r²SCAN predicts that diffusion of interstitial As in 4H-silicon carbide (path: the lowest for long-range travel within one plane, charge +1) (remark: a change of spin could lower the barrier; a rival form or path lies close; the supercell may bias an open shell's anisotropy; not checked against measurements) has a slope of migration energy vs. tensile biaxial strain in the (001) plane of 35 meV/%, a lower limit over orientations of the slope of hopping barrier versus tensile strain, uniaxial loading along [100] of 10 meV/% and a (∂E_m/∂ε)_max over orientations, uniaxial stress along [100], tension positive of 23 meV/%.